DFT results

Within MACE-MPA-0 (machine-learned potential), Ba2ScO3 (Immm) (+0.75% strain applied along the [001] axis) is found to have a volume per atom of 19.5 Å^3/atom.
NiAsS (Pmn21) was studied in DFT (PBEsol), where its formation energy equals -0.41 eV atom⁻¹.
CsInC2S6 (R-3) was studied in PET-OMat-S (machine-learned potential), where its B_0 equals 19 GPa.
MgTiIrGa (F-43m) was studied in r2SCAN meta-GGA, where its formation energy equals -0.66 eV atom⁻¹.